one Sr atom on a free-standing octahedral (1T) TiS2 monolayer missing one S atom from the upper face and a nearest S atom from the lower face / RPBE on r2SCAN+rVV10 geometries (remark: not checked against measurements; the empty opening is metastable) / penetration barrier through the sheet from the landing site: 1.93 eV
one cadmium atom on an unsupported 1H-WSe2 monolayer with two neighbouring selenium vacancies on the upper side / r2SCAN+rVV10 (remark: not checked against measurements; assumes that the spin changes freely) / permeation barrier through the sheet from the upper side, relative to the adsorption site where the atom lands: 4.12 eV / ΔE‡ for upward passage through the sheet, relative to the landing site on the lower face: 3.84 eV
one Br atom on suspended monolayer h-BN with a tetravacancy from removing one N and its three nearest neighbours, its 6 edge atoms each passivated by one H / rev-vdW-DF2 on r2SCAN+rVV10 geometries (remark: r2SCAN+rVV10 missed the one such barrier measured; the atom probably desorbs more easily than it passes; partly strain, at r2SCAN+rVV10's lattice constant) / penetration barrier through the sheet from the landing site: 1.69 eV / energy barrier for crossing the sheet from the most stable site: 1.72 eV
one Pb atom on a free-standing octahedral (1T) SnS2 monolayer missing one S atom from the upper face and a nearest S atom from the lower face / rev-vdW-DF2 on r2SCAN+rVV10 geometries (remark: not checked against measurements; a trap on the path costs more to leave) / penetration barrier through the sheet from the landing site: 1.14 eV
single Zr atom on freestanding 1H-phase WS2 monolayer with both S atoms removed from each of two neighbouring columns / RPBE on r2SCAN+rVV10 geometries (remark: not checked against measurements; a trap on the path costs more to leave; leaving the opening costs more) / penetration barrier through the sheet from the landing site: 3.71 eV
one C atom on free-standing graphene with a divacancy whose 4 rim atoms are replaced by N / rev-vdW-DF2 on r2SCAN+rVV10 geometries (remark: r2SCAN+rVV10 missed the one such barrier measured; only between two bound sites, not for getting free; leaving the opening costs more; changing places with one of the sheet's atoms may be far easier; partly strain, at r2SCAN+rVV10's lattice constant) / penetration barrier through the sheet from the landing site: 0.09 eV
single Cu atom on a suspended 1T-PtSe2 monolayer containing a single Pt vacancy / r2SCAN+rVV10 (remark: not checked against measurements; may not be converged; a trap on the path costs more to leave; from below, a trap on the path costs more to leave; leaving the opening costs more) / ΔE‡ for upward passage through the sheet, relative to the landing site on the lower face: 1.16 eV
one Cd atom on a free-standing octahedral (1T) PtSe2 monolayer missing one Se atom from the upper face and a nearest Se atom from the lower face / RPBE on r2SCAN+rVV10 geometries (remark: not checked against measurements; leaving the opening costs more) / penetration barrier through the sheet from the landing site: 1.04 eV
one Cs atom on free-standing monolayer 1H-MoS2 with Nb in place of one Mo / r2SCAN+rVV10 (remark: not checked against measurements) / penetration barrier through the sheet from the landing site: 15.60 eV
one In atom on free-standing pristine monolayer 1H-MoS2, at 6% biaxial tension / HSE06+rVV10 on r2SCAN+rVV10 geometries (remark: not checked against measurements) / penetration barrier through the sheet from the landing site: 2.96 eV
one Nb atom on free-standing monolayer 1T-TiS2 with one S vacancy in the upper face / RPBE on r2SCAN+rVV10 geometries (remark: not checked against measurements; a trap on the path costs more to leave; assumes that the spin changes freely) / permeation barrier through the sheet from the upper side, relative to the adsorption site where the atom lands: 0.56 eV / ΔE‡ for upward passage through the sheet, relative to the landing site on the lower face: 1.26 eV
isolated Pb atom on substrate-free single-layer h-BN with a 21.8° misorientation tilt boundary of pentagons and heptagons having homonuclear N-N bonds / r2SCAN+rVV10 (remark: not checked against measurements) / permeation barrier through the sheet from the upper side, relative to the adsorption site where the atom lands: 5.27 eV / ΔE‡ for upward passage through the sheet, relative to the landing site on the lower face: 5.27 eV
Si/1H-WSe2 (one Si atom, pristine free-standing monolayer) / RPBE-D3(0) on r2SCAN+rVV10 geometries (remark: r2SCAN+rVV10 missed the one such barrier measured; bonds of the sheet break open; new bonds form within the sheet; a trap on the path costs more to leave; the atom probably desorbs more easily than it passes; assumes that the spin changes freely; partly strain, at r2SCAN+rVV10's lattice constant) / penetration barrier through the sheet from the landing site: 1.72 eV
one Zr atom on free-standing monolayer GaS with one S vacancy in the upper face / HSE06+rVV10 on r2SCAN+rVV10 geometries (remark: not checked against measurements; may not be converged; a trap on the path costs more to leave; from below, a trap on the path costs more to leave; leaving the opening costs more) / permeation barrier through the sheet from the upper side, relative to the adsorption site where the atom lands: 1.41 eV / ΔE‡ for upward passage through the sheet, relative to the landing site on the lower face: 0.20 eV